Calculated properties

Task: estimate the TM result for the neutral Ir self-interstitial (Ir_i) in Na2IrF6 in P-31m, No. 162 (relative to the pure elements, supercell of 27 atoms) (remark: doubtful: it includes the strain energy of another functional's geometry).
Answer: ΔE_f 2.87 eV

Q: What does PET-OMat-S+D3(BJ) (machine-learned potential) give for a neutral vacancy on the Te sublattice (VTe) (site 1 of 6) in Cd4HgZnTe6 in Cm, No. 8 (relative to the pure elements, supercell of 36 atoms)?
A: The ΔE_f is 2.43 eV.

Task: estimate the HSE result for a neutral Nb vacancy (8-fold site) in Nb8Pd in I4/mmm (27-atom cell, Pd-rich) (remark: doubtful: it includes the strain energy of another functional's geometry).
Answer: ΔE_f 3.08 eV

Q: What does GGA-PBEsol give for a neutral Au vacancy in Pd9Ni2Au in P4/mmm (48-atom cell, from the pure elements)?
A: The ΔE_f is 1.64 eV.

Q: What does r²SCAN give for a neutral vacancy on the Ga sublattice (VGa) (site 3 of 3) in ordered NbGa1.5Al1.5 in P-4m2, No. 115 (relative to the pure elements, supercell of 32 atoms)?
A: The ΔE_f is 2.39 eV.

Task: estimate the SevenNet-0 (machine-learned potential) result for a neutral Zr-on-Sc antisite in Sc2ZrGa9 in P4/mmm (24-atom cell, from the pure elements).
Answer: ΔE_f 0.02 eV

Task: estimate the SevenNet-l3i5 (machine-learned potential) result for a neutral vacancy on the O sublattice (VO) (site 2 of 4) in Ge3PO4F3 in P1, No. 1 (relative to the pure elements, supercell of 33 atoms).
Answer: ΔE_f 3.90 eV

Q: What does GGA-PBEsol give for a neutral vacancy on the Si sublattice (VSi) in BaMgSi in Pnma, No. 62 (relative to the pure elements, supercell of 24 atoms)?
A: The ΔE_f is 1.87 eV.

Task: estimate the r²SCAN+rVV10 result for a neutral Pt vacancy in Co2PtTe4 in Fd-3m (28-atom cell, from the pure elements).
Answer: ΔE_f 0.57 eV

Task: estimate the r²SCAN+D3(BJ)-ATM result for a neutral Ga-on-P antisite (GaP) (site 1 of 3) in ordered In0.6Ga0.4P in Imm2, No. 44 (relative to the pure elements, supercell of 30 atoms) (remark: doubtful: it includes the strain energy of another functional's geometry).
Answer: ΔE_f 2.58 eV

Q: What does vdW-DF2 give for a neutral Zn-on-Pd antisite in SrPd2Zn in C2/m (36-atom cell, from the pure elements) (remark: doubtful: it includes the strain energy of another functional's geometry)?
A: The ΔE_f is 0.88 eV.

Q: What does GGA-PBEsol give for a neutral Zn-on-Ga antisite (ZnGa) (5-fold site) in Sr2Zn4Ga3Ge in C222, No. 21 (relative to the pure elements, supercell of 30 atoms)?
A: The ΔE_f is 0.49 eV.